DFT results

T′-lanthanum cuprate (I4/mmm), Au_Cu, 1 of 5 replaced by rMS-RPBEl → electronic density of states near the Fermi level (within about 0.4 eV) 0.108 states/eV per atom